DFT results

compound	space group	functional	remark	result
Ba3La3YO9	R3	PBEsol	-	ε(0) 31.5
BaTiIrIn	F-43m	PBEsol	-	formation energy 0.20 eV atom⁻¹
Sc2InAlN4	Cmmm, orthorhombic	r2SCAN	doubtful	me* 0.34 m_e
RbSbTe2	R-3m, rhombohedral	PBEsol	-	me* 0.13 m_e
HfWS2Te2	P-6m2, hexagonal	LDA	-	minimum optical phonon frequency ω_min at the Γ point (imaginary modes negative) 25.89 1/cm
FrInS2	C2/c, monoclinic	PET-MAD-S 1.6+D3(BJ) (machine-learned potential)	-	GH 4.61 GPa; Hill-averaged Young's modulus 12.68 GPa; Voigt-Reuss-Hill Poisson ratio ν_VRH 0.374; polycrystalline longitudinal sound velocity 2.196 km s⁻¹; transverse acoustic velocity vT in polycrystalline form 0.985 km s⁻¹; θD from elastic constants 101.0 K
GaAl4N2P3	I-4m2, tetragonal	PBEsol	without LO-TO splitting	top zone-centre optical mode 579 1/cm
ZrAgAl	I4mm	r2SCAN	-	lattice constant a 3.061 Å; lattice parameter c 11.65 Å; calculated density 6.878 g/cm³; nearest-neighbor distance averaged over all atoms 2.792 Å